Simulation summary

DFT-r2SCAN run on MgPdAl [Cmcm, no. 63] finished: resistivity at 300 K = 10.8 μΩ cm
DFT-HSE06 run on CuZnP [F-43m, no. 216] finished: calculated least direct gap = 0.98 eV, density = 5.79 g/cm³, energy above competing phases = 21 meV/atom
DFT-r2SCAN run on PbZn4Te5 [P3m1, no. 156] finished: density = 6.09 g/cm³, energy above competing phases = 29 meV/atom, cohesive energy = 2.53 eV/atom
DFT-r2SCAN run on VMoS3 [P21/m, no. 11] finished: volume = 16.9 Å³/atom
DFT-r2SCAN run on TiCoAs2 [P-3m1, no. 164] finished: magnetic moment = 0.32 μB/atom
r2SCAN, of the electrons alone, at long wavelengths run on RbLuF4 [P4/mbm, no. 127] finished: refractive index = 1.427, birefringence = 0.003
DFT-r2SCAN run on Ca2ScAsS2 [I4/mmm, no. 139] finished: density = 3.30 g/cm³
DFT-r2SCAN run on Li2PtH2 [I4/mmm, no. 139], wavelength: 633, thickness: 10 finished: contrast of the reflectance between polarisations at 633 nm = 72 points
DFT-HSE06 run on Nb3As2Se5 [I4mm] finished: calculated band gap = 1.31 eV
mBJ run on NbOF3 [Fmmm, no. 69] finished: calculated excess of the least direct gap over the band gap in mBJ = 0.06 eV
r2SCAN+rVV10 run on anti-K2NiF4-type K4OBr2 finished: formation energy = -1.66 eV/atom
DFT-HSE06 run on NaTlCl4 [P4/nbm, no. 125] finished: calculated least direct gap = 3.42 eV
r2SCAN+rVV10 run on BiTh2N2 [I4/mmm, no. 139] finished: formation energy = -1.75 eV/atom
DFT-r2SCAN run on YAu2 [I4/mmm, no. 139] finished: width of the hyperbolic range of photon energy = 0.00 eV, chroma C* = 11, lightness L* = 78, redness a* = -1, yellowness b* = 11, least plasma energy over polarisations = 4.80 eV
r2SCAN+rVV10 run on Cs2BaHg2F4 [P-1, no. 2] finished: formation energy = -2.53 eV/atom
r2SCAN+rVV10 run on CaBeC [Pnma] (remark: without LO-TO splitting) finished: highest zone-center phonon = 862 cm-1